HSE06 gives Sr2PtAuGa12 (I4/mmm) a calculated energy gap of 0.00 eV.